Computed values

Calculations on a film with its surfaces parallel to the (100) planes of K2NaScF6 (≈12 Å thick, F → Br substitution at the outermost F sites) with HSE yield a calculated E_g (direct) of 5.202 eV. Calculations on PdAsN (space group No. 198) with GGA-PBEsol yield an energy of mixing ΔE_mix (reference states: PdN2 and PdAs2, both in space group Pa-3) of 143.8 meV atom⁻¹. Calculations on the (100) surface of BaIr2In5 (space group No. 71) (film 10.9 angstroms in thickness) with CHGNet 0.3.0 (machine-learned potential) yield a surface energy per unit area of 0.4 J/m^2. With HSE, we obtain for a Mn_Fe center in iron phosphate (space group No. 20) (1-in-4 replacement) (remark: not the ground state) an a-axis lattice constant of 7.588 angstrom, a b-axis length of 6.843 angstrom, a cell parameter along the c axis of 7.460 angstrom, a ⟨d_NN⟩ (dopant site, 4-fold coordination) of 1.854 angstrom and a relative change in volume per atom of -4.570 %.